Formula & Case & Functional & Remark & ¹⁷O C_Q [MHz] \\
\hline
non-crystalline InGaZnO$_4$ & O atom (bonded to 1 Ga and 3 Zn at 1.92 to 2.06 Å), defect-free, quenched sample 6 & r²SCAN with semicore states & such values missed their lab check; a learned potential made the glass & -1.03 \\